Simulation summary

PET-OMat-S (machine-learned potential) predicts that LiPd4HgAl2 [R-3m] has a lowest optical phonon at the zone centre (negative if imaginary) of 82.40 cm⁻¹.